Computed values

HSE gives BaO2Zn in P3121, No. 152 a HSE06 band gap of 3.94 eV.